Computed values

At the DFT-r2SCAN level, SmMgPd [P-62m] shows a ρ$_{calc}$ of 6.96 g/cm3, an energy relative to competing phases of -17 meV per atom and a Fermi-level density of states of 0.76 per eV per atom.

At the DFT-r2SCAN level, ZrAl2 [Cmmm] shows a ρ$_{calc}$ of 4.48 g/cm3, an energy relative to competing phases of 52 meV per atom, an atomisation energy per atom of 4.85 eV/atom and a Fermi-level density of states of 0.29 per eV per atom. As measured, ZrAl2 (P63/mmc) has a density of 4.561 g/cm³ (X-ray density).

According to DFT-r2SCAN, Co$_{4}$Pt [I4/m] has a ρ$_{calc}$ of 12.05 g/cm3, an energy relative to competing phases of 58 meV per atom, an atomisation energy per atom of 4.95 eV/atom and a Fermi-level density of states of 0.92 per eV per atom.

At the r2SCAN+rVV10 level, BBeLiO$_{3}$ [P-1] shows a ρ$_{calc}$ of 2.49 g/cm3, an energy relative to competing phases of 22 meV per atom and an atomisation energy per atom of 6.11 eV/atom.

According to DFT-r2SCAN, Nb$_{3}$W$_{5}$ [Im-3m] has a ρ$_{calc}$ of 15.04 g/cm3, an energy relative to competing phases of 12 meV per atom, an atomisation energy per atom of 7.44 eV/atom and a Fermi-level density of states of 0.44 per eV per atom.

According to r2SCAN0, Bi$_{11}$F$_{36}$Sb [C2] (spin-restricted) has a ρ$_{calc}$ of 8.32 g/cm3.

At the DFT-r2SCAN level, AlP$_{3}$Si [Pnma] shows a ρ$_{calc}$ of 2.76 g/cm3, an energy relative to competing phases of 12 meV per atom and an atomisation energy per atom of 4.06 eV/atom.

According to DFT-r2SCAN, Cu2ZnSiSeS3 [Cm] has a ρ$_{calc}$ of 4.40 g/cm3, an energy relative to competing phases of 10 meV per atom and an atomisation energy per atom of 3.78 eV/atom.